First-principles data

Task: estimate the r2SCAN result for Ti3Co5B2 [P4/mbm, tetragonal].
Answer: D(E_F) 0.37 per eV per atom

Q: What does r2SCAN give for Ni8Sb [I4/mmm]?
A: The D(E_F) is 1.07 per eV per atom.

Task: estimate the r2SCAN result for NiRhSn2 [Pmc2_1, orthorhombic].
Answer: D(E_F) 0.37 per eV per atom

Task: estimate the r2SCAN result for Ba2Sr3Al9 [R-3m, rhombohedral].
Answer: D(E_F) 0.51 per eV per atom